{"compound": "P diffusion along the coincidence interface of Mo(001) with TiN(001)", "system": "lattices matched 8:9 by surface cells, in-plane rotation 45°, TiN lattice strained to fit by -0.7% and -0.7%", "method": "RPBE", "remark": "the same calculation in r2SCAN missed its lab check; an idealized interface", "ΔE_sub of P relative to the most stable P state there [eV]": 0.00, "energy of the P–vacancy pair on the Mo lattice sites above the P ground-state configuration there [eV]": 0.52, "ΔE of the P interstitial or interstitialcy vs. the most stable P configuration there [eV]": 1.03}